Computed values

Mn3FeNi2 in P4/mmm, #123, (110) surface plane, thickness t = 4.0 Å
functional: DFT-r2SCAN
net magnetic moment: 2.74 μB/atom

HfTi3C2Si2 in Pm, neutral Si vacancy (10-fold site), 32-atom cell, from the pure elements
functional: DFT-r2SCAN
formation energy: 0.88 eV

Mg2Cd3SSe4 in R3m, #160
functional: DFT-PBEsol
elastic Debye temperature: 207.2 K

Mg2YPd3 in P4/mmm, #123
functional: DFT-HSE06
density of states within about 0.4 eV of the Fermi level: 0.365 states/eV per atom

MoPd5 in Cmmm, neutral Mo vacancy, 36-atom cell, Mo-rich
functional: r2SCAN+D3(BJ)-ATM
formation energy: 1.07 eV

CsHgAlF6 in P312, #149, neutral Cs_i defect, simulation box of 27 atoms
functional: revM06
calculated widest gap near the Fermi level: 3.639 eV
calculated gap between filled and empty levels: 3.071 eV
net spin moment of the cell: 1 μB
largest spin moment on one atom: 0.505 μB

Co2Ni3Al2 in C2/m, #12, (100) surface plane, thickness t = 7.5 Å
functional: DFT-r2SCAN
remark: doubtful
work function: 4.15 eV

HfNi2B2 in I4/mmm, neutral Ni-on-B antisite, 25-atom cell, from the pure elements
functional: DFT-HSE06
remark: doubtful: it includes the strain energy of another functional's geometry
formation energy: 2.03 eV

Nb3Mn8Ir in P3m1, #156, neutral Vac_Mn defect (site 2 of 4), vs. pure elements, 36 atoms/cell
functional: MACE-MPA-0 (machine-learned potential)
formation energy: 1.81 eV

AgGa2Se4 in P-42m, #111
functional: r2SCAN+rVV10
density of states within about 0.4 eV of the Fermi level: 0.412 states/eV per atom

CaNbRh in P4/nmm, #129, Ba_Ca defect, substitution level 1/8
functional: DFT-r2SCAN
density of states within about 0.4 eV of the Fermi level: 0.675 states/eV per atom

Ba2VN3 in Cmcm, #63, neutral Va_Ba defect, vs. pure elements, 36 atoms/cell
functional: DFT-HSE06
remark: doubtful: it includes the strain energy of another functional's geometry
formation energy: 4.71 eV

La2AgSi in P2_1/m, #11, neutral Vac_Ag defect, simulation box of 32 atoms
functional: DFT (LDA)
density of states within about 0.4 eV of the Fermi level: 1.008 states/eV per atom

InSb3Se6 in P21/m
functional: DFT-PBEsol
volume: 26.8 Å³/atom

AgSO4 in P-1, #2, P_S defect, substitution level 1/6
functional: r2SCAN+rVV10
density of states within about 0.4 eV of the Fermi level: 0.296 states/eV per atom

NbMoSn4 in I4/mcm, #140, Sb_Sn defect, substitution level 1/16
functional: r2SCAN+SOC
remark: doubtful: it includes the strain energy of another functional's geometry
substitution energy: -0.20 eV

Co4PdPt2Mn2 in C2/m
functional: HISS
net magnetic moment: 1.86 μB/atom

delta-AuSn in P63/mmc, Ga substituting for Au, 6.25% Ga
functional: DFT-PBEsol
density of states within about 0.4 eV of the Fermi level: 0.365 states/eV per atom

BiInF6 in R-3, #148
functional: DFT-r2SCAN
hole mass (harmonic mean over directions): 1.245 m_e

Fe8Al2Si in C2/m, #12, (001) surface plane, thickness t = 5.3 Å
functional: DFT-HSE06
density of states within about 0.2 eV of the Fermi level: 0.271 states/eV per atom
spin polarisation near the Fermi level: 26.78 %
largest spin moment on one atom: 3.199 μB

CsBeBr3 in C2/m, Te substituting for Br (5-fold site), 1 in 24
functional: MS-B86bl
remark: doubtful: it includes the strain energy of another functional's geometry
substitution energy: 2.56 eV

ZrNbIr10 in C2/m, #12
functional: DFT-HSE06
density of states within about 0.4 eV of the Fermi level: 0.514 states/eV per atom
shear modulus (Hill average): 206.5 GPa
Young's modulus (Hill average): 514.9 GPa
highest zone-centre vibration of the computed cell: 243.9 cm⁻¹
Poisson's ratio (Hill average): 0.247
longitudinal speed of sound in a polycrystal: 5.561 km/s

YCuPb in P63mc, (10-10) surface, 15.8 Å film
functional: HSE03
work function: 4.37 eV

NbRuCoAg in Pmmm, #47
functional: optB88-vdW
density of states within about 0.4 eV of the Fermi level: 0.784 states/eV per atom
spin polarisation near the Fermi level: -44.29 %
largest spin moment on one atom: 0.783 μB